Computed values

## reaction H2* → 2 H* on Ru(0001) precovered with 0.6 cymene per nm², 1.59 nm² cell, cymene: p-cymene
r2SCAN+rVV10//rev-vdW-DF2 results
remark: not checked against measurements
reaction energy (each species adsorbed separately): -0.67 eV